DFT results

Task: estimate the r²SCAN result for Cd₂Ca (#74).
Answer: atomic volume 26.1 Å³ per atom

Q: What does r²SCAN+rVV10 with HSE06 band edges give for a rhombohedral Ga₃PO₇(11-20)/cubic ScN(100) stack?
A: The valence band offset of Ga₃PO₇ with respect to ScN is -2.80 eV and the conduction band offset of Ga₃PO₇ with respect to ScN is 1.75 eV.

Task: estimate the r²SCAN+rVV10 result for the B2 HoRh(110)/cubic ZnGa₂O₄(110) interface.
Answer: shortest interatomic distance across the interface 2.07 angstrom and interface dipole potential step ΔV -1.03 eV

Q: What does r²SCAN give for ditungsten trinitride (#12)?
A: The atomic volume is 10.8 Å³ per atom.